titanium monoarsenide [Fm$\bar{3}$m, #225] was studied in PET-OMAD-S (machine-learned potential), where its V/N equals 17 Å3/atom.
Within DFT-PBEsol, cadmium monosulfide [P6$_3$/mmc, #194] (-1% uniaxial strain along [11-20]) is found to have a unit cell dimension a of 3.820 Å, a c-axis lattice parameter of 6.388 Å, a calculated density of 5.991 g/cc, a mean nearest-neighbor separation of 2.710 Å, a smallest first-neighbour distance of sulfur of 2.710 Å and a first-shell S bond distance (max.) of 2.728 Å. Experimentally, unstrained CdS (P63mc) has a density of 4.9 g/cm³.